1. Pb₂ZnSeTe₂ in I4mm, cell parameters taken from Pb₂CdSeTe₂: DFT (LDA) calculated energy gap 0.00 eV
2. BC₂As in Pmm2, +2% (100) biaxial strain: DFT (LDA) lowest zone-centre optic mode frequency (negative when imaginary) 363.8 cm⁻¹
3. LaPb₂TaO₆ in C2/m, -1.5% (001) biaxial strain: DFT-PBEsol average volume per atom 15.1 Å³/atom
4. pyrochlore Y₂Hf₂O₇: DFT-PBEsol calculated energy gap 3.07 eV
5. LiCaGaAs₂ in P3m1, -2.4% (0001) biaxial strain: DFT-PBE E_strained − E_unstrained 9.048 meV/atom, avg. in-plane stress (+ = tension) -2.815 GPa
6. Si₆C₅Ge in P31m: DFT-PBE ΔEf 0.00 eV per atom
7. Ta₂MoVC₄ in R3̄m, +1% (0001) biaxial strain: DFT-PBEsol a 3.115 Å, c 29.64 Å, ρ 11.13 g/cc, nearest-neighbor distance averaged over all atoms 2.171 Å, shortest C–neighbor distance in the first coordination shell 2.137 Å, distance from C to its farthest first-shell neighbor 2.210 Å
8. InS in P6₃/mmc, cell parameters taken from InSe: MACE-MPA-0+D3(BJ) (machine-learned potential) modulus of rigidity (Hill average) 10.36 GPa, Hill Young's modulus EH 22.69 GPa, stiffness matrix element C11 58.42 GPa, stiffness matrix element C12 13.48 GPa, stiffness matrix element C13 -3.42 GPa, stiffness matrix element C33 5.14 GPa
9. Ti₂HfCN₂ in I4/mmm: MACE-MPA-0 (machine-learned potential) ΔEf -1.49 eV per atom
10. SnCd₃Se₃Te in Pm, cell parameters taken from SnGe₃Se₃Te: rev-vdW-DF2 electronic density of states near the Fermi level (within about 0.2 eV) 0.114 states/eV per atom
11. L12 CuNi₃, at p = 8 GPa: EAM (force field) (remark: without LO-TO splitting) highest-frequency Γ mode without LO–TO splitting 335 cm⁻¹
12. tetragonal BaC2 in I4/mmm: DFT-PBEsol calculated direct band gap 2.230 eV